Calculated properties

| Compound | Space group | System | Theory | Result | measured |
|---|---|---|---|---|---|
| BiCu3S3 | P212121 | (010) surface, ending in CuS over Cu, from the bulk band edges | HSE06 | valence band maximum below the vacuum level 5.86 eV | BiCu3S3 (P212121): ionisation energy = 4.98 eV (XPS) |
| Pd0.492Au0.508 | Fm-3m | random alloy | r²SCAN | mixing energy -79.3 meV per atom; interaction parameter Ω -0.317 eV per shared site; net spin magnetic moment per atom 0.00 μB per atom; density 15.61 g cm⁻³; volume expansion relative to Vegard's rule -0.2 % | - |
| K3P6N11 | No. 213 | carbon incorporated on the nitrogen sublattice (C_N), 8c position, (x, y, z) = (0.2, 0.2, 0.2) | r2SCAN with HSE06 band edges | PL FWHM (300 K, electron capture, initial charge 0) 0.75 eV | - |
| ordered Ga0.75Al0.25N | No. 215 | nitrogen-on-gallium antisite defect (N_Ga) | r2SCAN with HSE06 band edges | PL band width W(300 K) for hole capture by the 0 state 0.62 eV | - |